{"formula": "NH2 adsorbed on the (111) face of rhodium with an existing adlayer of 1.9 EtCp/nm²", "case": "1.57 nm² cell", "xc": "r2SCAN+rVV10//rev-vdW-DF2", "remark": "the same calculation in rev-vdW-DF2 missed its lab check on clean surfaces; the slab's lower magnetic state isn't used", "formation energy relative to NH3(g) and H2(g) [eV]": -0.31}
{"formula": "CCCHCHCC* on Al/Ni-terminated NiAl(110)", "xc": "RPBE//rev-vdW-DF2", "remark": "the same calculation in rev-vdW-DF2 missed its lab check", "formation energy relative to CH4(g) and H2(g) [eV]": 10.67}